Calculated properties

At the G0W0 from r2SCAN (with r2SCAN's spin-orbit coupling added) level, ordered Mg0.75Hg0.25Se (P-43m) shows a computed least direct gap by G0W0 with spin-orbit coupling of 2.83 eV and a computed excess of the least direct gap over the band gap by G0W0 with spin-orbit coupling of 0.00 eV.

According to G0W0 from r2SCAN (with r2SCAN's spin-orbit coupling added), ZrGe2O6 (P42/mnm) has a computed least direct gap by G0W0 with spin-orbit coupling of 5.01 eV and a computed excess of the least direct gap over the band gap by G0W0 with spin-orbit coupling of 0.00 eV.

At the G0W0 from r2SCAN (with r2SCAN's spin-orbit coupling added) level, Ga2Si2O7 (P21/c) shows a computed least direct gap by G0W0 with spin-orbit coupling of 7.25 eV and a computed excess of the least direct gap over the band gap by G0W0 with spin-orbit coupling of 0.09 eV.

At the G0W0 from r2SCAN (with r2SCAN's spin-orbit coupling added) level, gudmundite (FeSbS) shows a computed least direct gap by G0W0 with spin-orbit coupling of 0.99 eV and a computed excess of the least direct gap over the band gap by G0W0 with spin-orbit coupling of 0.07 eV.

According to G0W0 from r2SCAN (with r2SCAN's spin-orbit coupling added), ordered CdSnSb0.5P1.5 (C2) has a computed least direct gap by G0W0 with spin-orbit coupling of 0.70 eV and a computed excess of the least direct gap over the band gap by G0W0 with spin-orbit coupling of 0.00 eV.

At the G0W0 from r2SCAN (with r2SCAN's spin-orbit coupling added) level, AgYTe2 (P-421m) shows a computed least direct gap by G0W0 with spin-orbit coupling of 1.69 eV and a computed excess of the least direct gap over the band gap by G0W0 with spin-orbit coupling of 0.04 eV.

At the G0W0 from r2SCAN (with r2SCAN's spin-orbit coupling added) level, Au3RbSe2 (P-3m1) shows a computed least direct gap by G0W0 with spin-orbit coupling of 2.60 eV and a computed excess of the least direct gap over the band gap by G0W0 with spin-orbit coupling of 0.54 eV.

According to G0W0 from r2SCAN (with r2SCAN's spin-orbit coupling added), MoMg3O6 (R-3) has a computed least direct gap by G0W0 with spin-orbit coupling of 4.53 eV and a computed excess of the least direct gap over the band gap by G0W0 with spin-orbit coupling of 0.12 eV.

According to G0W0 from r2SCAN (with r2SCAN's spin-orbit coupling added), sodium tetrachlorobismuthate (P2/c) has a computed least direct gap by G0W0 with spin-orbit coupling of 4.79 eV and a computed excess of the least direct gap over the band gap by G0W0 with spin-orbit coupling of 0.28 eV.

At the G0W0 from r2SCAN (with r2SCAN's spin-orbit coupling added) level, Bi3InS6 (R3m) shows a computed least direct gap by G0W0 with spin-orbit coupling of 1.15 eV and a computed excess of the least direct gap over the band gap by G0W0 with spin-orbit coupling of 0.03 eV.

At the G0W0 from r2SCAN level, magnesium nitride (Ia-3) shows a computed least direct gap by G0W0 with spin-orbit coupling of 3.29 eV and a computed excess of the least direct gap over the band gap by G0W0 with spin-orbit coupling of 0.00 eV.

According to G0W0 from r2SCAN (with r2SCAN's spin-orbit coupling added), Ga2GeTe (I-42d) has a computed least direct gap by G0W0 with spin-orbit coupling of 1.01 eV and a computed excess of the least direct gap over the band gap by G0W0 with spin-orbit coupling of 0.00 eV.

According to G0W0 from r2SCAN (with r2SCAN's spin-orbit coupling added), ordered W0.75Mo0.25Se2 (P-6m2) has a computed least direct gap by G0W0 with spin-orbit coupling of 1.50 eV and a computed excess of the least direct gap over the band gap by G0W0 with spin-orbit coupling of 0.18 eV.

At the G0W0 from r2SCAN (with r2SCAN's spin-orbit coupling added) level, Zn3WN4 (Pmn21) shows a computed least direct gap by G0W0 with spin-orbit coupling of 4.03 eV and a computed excess of the least direct gap over the band gap by G0W0 with spin-orbit coupling of 0.25 eV.

According to G0W0 from r2SCAN (with r2SCAN's spin-orbit coupling added), SnTi2O5 (Pmmn) has a computed least direct gap by G0W0 with spin-orbit coupling of 3.63 eV and a computed excess of the least direct gap over the band gap by G0W0 with spin-orbit coupling of 0.45 eV.

At the G0W0 from r2SCAN (with r2SCAN's spin-orbit coupling added) level, ordered Mg0.5Cd0.5Se (P-4m2) shows a computed least direct gap by G0W0 with spin-orbit coupling of 2.91 eV and a computed excess of the least direct gap over the band gap by G0W0 with spin-orbit coupling of 0.00 eV.

At the G0W0 from r2SCAN (with r2SCAN's spin-orbit coupling added) level, cubic magnesium germanide shows a computed least direct gap by G0W0 with spin-orbit coupling of 1.91 eV and a computed excess of the least direct gap over the band gap by G0W0 with spin-orbit coupling of 1.23 eV.

At the G0W0 from r2SCAN (with r2SCAN's spin-orbit coupling added) level, ordered Cd0.75Zn0.25Se (P-43m) shows a computed least direct gap by G0W0 with spin-orbit coupling of 1.76 eV and a computed excess of the least direct gap over the band gap by G0W0 with spin-orbit coupling of 0.00 eV.

At the G0W0 from r2SCAN (with r2SCAN's spin-orbit coupling added) level, potassium tetraselenoantimonate (R3c) shows a computed least direct gap by G0W0 with spin-orbit coupling of 3.24 eV and a computed excess of the least direct gap over the band gap by G0W0 with spin-orbit coupling of 0.00 eV.

At the G0W0 from r2SCAN (with r2SCAN's spin-orbit coupling added) level, BaCaGe (Pnma) shows a computed least direct gap by G0W0 with spin-orbit coupling of 0.73 eV and a computed excess of the least direct gap over the band gap by G0W0 with spin-orbit coupling of 0.00 eV.

At the G0W0 from r2SCAN (with r2SCAN's spin-orbit coupling added) level, Sr5W3O14 (Aea2) shows a computed least direct gap by G0W0 with spin-orbit coupling of 4.59 eV and a computed excess of the least direct gap over the band gap by G0W0 with spin-orbit coupling of 0.23 eV.

According to G0W0 from r2SCAN (with r2SCAN's spin-orbit coupling added), ZnLaCsTe3 (Cmcm) has a computed least direct gap by G0W0 with spin-orbit coupling of 2.51 eV and a computed excess of the least direct gap over the band gap by G0W0 with spin-orbit coupling of 0.00 eV.

According to G0W0 from r2SCAN (with r2SCAN's spin-orbit coupling added), indium tellurate (P321) has a computed least direct gap by G0W0 with spin-orbit coupling of 3.61 eV and a computed excess of the least direct gap over the band gap by G0W0 with spin-orbit coupling of 0.00 eV.

At the G0W0 from r2SCAN (with r2SCAN's spin-orbit coupling added) level, VAgRb2Se4 (Fddd) shows a computed least direct gap by G0W0 with spin-orbit coupling of 2.42 eV and a computed excess of the least direct gap over the band gap by G0W0 with spin-orbit coupling of 0.12 eV.